DFT results

compound & system & theory & remark & nuclear quadrupole coupling constant C_Q of ⁷¹Ga [MHz] & asymmetry η$_Q$ of the quadrupole coupling tensor \\
\hline
amorphous Ga2O3 & Ga atom (bonded to 5 O; 3.44 Å from the defect) at an O vacancy (charge 0; the missing O was bonded to 3 Ga; nearest metals Ga at 1.5 Å, Ga at 1.6 Å, Ga at 2.2 Å, Ga at 3.4 Å and Ga at 3.5 Å) & r2SCAN & such values missed their lab check; a learned potential made the glass & 14.7 & 0.69 \\